DFT results

Zr2CuSb3 [P-4m2], Sn_Sb (8-fold site), 1-in-12 replacement by r2SCAN -> density of states within about 0.4 eV of the Fermi energy 0.528 states/eV per atom
NiRuHfSi2 [I-4m2], Hf_Ru⁰, 25-atom supercell by HSE06 -> density of states within about 0.4 eV of the Fermi energy 0.342 states/eV per atom
Al6ZrSc2 [P6/mmm] by MS-B86bl -> density of states within about 0.4 eV of the Fermi energy 0.361 states/eV per atom
antiperovskite InSc3N [Pm-3m], Sn_In, 1-in-7 replacement by r²SCAN+SOC -> density of states within about 0.4 eV of the Fermi energy 0.477 states/eV per atom